## CaCd2ZnTe4 (I-4)
the study of doping limits (r2SCAN, against HSE06's band edges) results
n-type Fermi-level pinning position below the conduction band edge: 0.16 eV

## calcium bismuth oxide Ca4Bi6O13 (Amm2, #38)
the study of doping limits (r2SCAN, against HSE06's band edges) results
n-type Fermi-level pinning position below the conduction band edge: 0.61 eV
p-type Fermi level limit above Ev: 0.93 eV

## boron monoselenide (P63/mmc, #194)
the study of doping limits (r2SCAN+rVV10, against HSE06's band edges) results
n-type Fermi-level pinning position below the conduction band edge: -0.24 eV

## ordered Ga0.125Al0.875N (Cm, #8)
the study of doping limits (r2SCAN, against HSE06's band edges) results
n-type Fermi-level pinning position below the conduction band edge: 0.12 eV
p-type Fermi level limit above Ev: 0.27 eV

## yttrium hafnate pyrochlore
the study of doping limits (r2SCAN, against HSE06's band edges) results
n-type Fermi-level pinning position below the conduction band edge: 0.64 eV

## beta′-As2Te3 (P21/m)
the study of doping limits (r2SCAN+rVV10, against HSE06's band edges) results
n-type Fermi-level pinning position below the conduction band edge: 0.28 eV
p-type Fermi level limit above Ev: -0.08 eV

## Zn3BeTe4 (P-43m)
the study of doping limits (r2SCAN+rVV10, against HSE06's band edges) results
n-type Fermi-level pinning position below the conduction band edge: 1.06 eV
p-type Fermi level limit above Ev: -0.69 eV

## CaWN2 (P-6m2)
the study of doping limits (r2SCAN, against HSE06's band edges) results
n-type Fermi-level pinning position below the conduction band edge: 0.99 eV
p-type Fermi level limit above Ev: -3.19 eV

## Bi3AsTe6 (R3m, #160)
the study of doping limits (r2SCAN+rVV10, against HSE06's band edges) results
n-type Fermi-level pinning position below the conduction band edge: 0.12 eV
p-type Fermi level limit above Ev: 0.11 eV

## lithium holmium yttrium telluride Li2HoYTe4 (P2/m, #10)
the study of doping limits (r2SCAN+rVV10, against HSE06's band edges) results
n-type Fermi-level pinning position below the conduction band edge: -0.71 eV

## NaSiSe2 (P-1)
the study of doping limits (r2SCAN+rVV10, against HSE06's band edges) results
n-type Fermi-level pinning position below the conduction band edge: 0.37 eV
p-type Fermi level limit above Ev: 0.67 eV
doping limit (lesser of n-type and p-type): 0.37 eV

## AlSi29C29N (Cm)
the study of doping limits (r2SCAN, against HSE06's band edges) results
n-type Fermi-level pinning position below the conduction band edge: 0.49 eV
p-type Fermi level limit above Ev: 0.49 eV
doping limit (lesser of n-type and p-type): 0.49 eV

## cesium aluminum telluride CsAlTe2 (C2/c, #15)
the study of doping limits (r2SCAN, against HSE06's band edges) results
n-type Fermi-level pinning position below the conduction band edge: 0.32 eV

## lead magnesium sulfide PbMg7S8 (F-43m, #216)
the study of doping limits (r2SCAN, against HSE06's band edges) results
n-type Fermi-level pinning position below the conduction band edge: 0.88 eV

## B-tantalum pentoxide
the study of doping limits (r2SCAN, against HSE06's band edges) results
n-type Fermi-level pinning position below the conduction band edge: -0.47 eV
p-type Fermi level limit above Ev: 1.74 eV

## bismuth indium sulfide Bi4In2S9 (P-3c1, #165)
the study of doping limits (r2SCAN+rVV10, against HSE06's band edges) results
n-type Fermi-level pinning position below the conduction band edge: 0.10 eV
p-type Fermi level limit above Ev: 0.29 eV
higher of the two doping limits, each measured into the gap from its band edge: 0.29 eV

## orthorhombic inverse perovskite Ca3GeO (Pnma, #62)
the study of doping limits (r2SCAN, against HSE06's band edges) results
n-type Fermi-level pinning position below the conduction band edge: -0.29 eV
p-type Fermi level limit above Ev: -0.99 eV

## cesium tantalum nitride CsTaN2 (I-42d, #122)
the study of doping limits (r2SCAN, against HSE06's band edges) results
n-type Fermi-level pinning position below the conduction band edge: 0.15 eV

## WSbAsSe2 (Pca21, #29)
the study of doping limits (r2SCAN+rVV10, against HSE06's band edges) results
n-type Fermi-level pinning position below the conduction band edge: 0.34 eV

## Mg3Ga8Al2Sn3P16 (P-42c, #112)
the study of doping limits (r2SCAN, against HSE06's band edges) results
n-type Fermi-level pinning position below the conduction band edge: 0.76 eV
p-type Fermi level limit above Ev: 0.86 eV
doping limit (lesser of n-type and p-type): 0.76 eV

## Ga4SbAsP2 (Pc)
the study of doping limits (r2SCAN+rVV10, against HSE06's band edges) results
n-type Fermi-level pinning position below the conduction band edge: -0.08 eV
p-type Fermi level limit above Ev: -0.91 eV

## PbTa2N2Cl6 (C2/m, #12)
the study of doping limits (r2SCAN+rVV10, against HSE06's band edges) results
n-type Fermi-level pinning position below the conduction band edge: 0.70 eV

## Li6ZnGeSi2Te2Se8 (P21, #4)
the study of doping limits (r2SCAN+rVV10, against HSE06's band edges) results
n-type Fermi-level pinning position below the conduction band edge: 0.93 eV
p-type Fermi level limit above Ev: 0.88 eV
doping limit (lesser of n-type and p-type): 0.88 eV

## HgMo2Te4 (P-3m1)
the study of doping limits (r2SCAN+rVV10, against HSE06's band edges) results
n-type Fermi-level pinning position below the conduction band edge: -0.82 eV

## GeAs4Te7 (P-3m1, #164)
the study of doping limits (r2SCAN+rVV10, against HSE06's band edges) results
n-type Fermi-level pinning position below the conduction band edge: 0.55 eV
p-type Fermi level limit above Ev: 0.01 eV

## tin diselenide (R-3m, #166)
the study of doping limits (r2SCAN+rVV10, against HSE06's band edges) results
n-type Fermi-level pinning position below the conduction band edge: -1.26 eV
p-type Fermi level limit above Ev: 0.49 eV

## ordered Mg0.9375Cd0.0625O (Cmmm, #65)
the study of doping limits (r2SCAN, against HSE06's band edges) results
n-type Fermi-level pinning position below the conduction band edge: 2.02 eV
p-type Fermi level limit above Ev: 0.48 eV

## silver aluminum sulfide AgAl5S8 (P-42m, #111)
the study of doping limits (r2SCAN+rVV10, against HSE06's band edges) results
n-type Fermi-level pinning position below the conduction band edge: 1.21 eV
p-type Fermi level limit above Ev: 0.50 eV
doping limit (lesser of n-type and p-type): 0.50 eV

## ordered Ba0.5Sr0.5Ge0.5Si1.5 (Pnma, #62)
the study of doping limits (r2SCAN, against HSE06's band edges) results
n-type Fermi-level pinning position below the conduction band edge: -0.47 eV

## copper aluminum molybdenum oxide CuAlMo2O8 (P-1, #2)
the study of doping limits (r2SCAN, against HSE06's band edges) results
n-type Fermi-level pinning position below the conduction band edge: 1.59 eV

## lithium magnesium nitride Li15Mg3N7 (P3m1, #156)
the study of doping limits (r2SCAN, against HSE06's band edges) results
n-type Fermi-level pinning position below the conduction band edge: 1.63 eV
p-type Fermi level limit above Ev: 0.21 eV
doping limit (lesser of n-type and p-type): 0.21 eV

## Ag2CdSnTe3S (Cm)
the study of doping limits (r2SCAN+rVV10, against HSE06's band edges) results
n-type Fermi-level pinning position below the conduction band edge: 0.12 eV
p-type Fermi level limit above Ev: 0.02 eV